{"compound": "cubic CrMnMo2", "space_group": "Fm-3m", "method": "PBEsol", "remark": "doubtful", "G_VRH [GPa]": 106.5, "ν (Hill average)": 0.333, "longitudinal sound velocity v_l (polycrystalline) [km s⁻¹]": 6.694, "v_t (polycrystal) [km s⁻¹]": 3.351, "θ_D^el [K]": 475.0}
{"compound": "tetragonal Ir2RuTi", "space_group": "P4/mmm", "method": "MACE-MPA-0 (machine-learned potential)", "G_VRH [GPa]": 146.8, "E_VRH [GPa]": 375.8, "elastic modulus C11 [GPa]": 432.1, "elastic modulus C12 [GPa]": 215.6, "elastic modulus C13 [GPa]": 206.9, "elastic modulus C33 [GPa]": 440.3}
{"compound": "NaAlSe2", "space_group": "P-3m1", "method": "SevenNet-0+D3(BJ) (machine-learned potential)", "G_VRH [GPa]": 27.84, "E_VRH [GPa]": 71.47, "elastic modulus C11 [GPa]": 105.7, "elastic modulus C12 [GPa]": 42.22, "elastic modulus C13 [GPa]": 26.75, "elastic modulus C33 [GPa]": 95.46}
{"compound": "Hf2RuAl3", "space_group": "P63/mmc", "method": "PET-OMat-S (machine-learned potential)", "G_VRH [GPa]": 86.42, "E_VRH [GPa]": 214.3, "elastic modulus C11 [GPa]": 235.5, "elastic modulus C12 [GPa]": 86.31, "elastic modulus C13 [GPa]": 85.73, "elastic modulus C33 [GPa]": 248.9}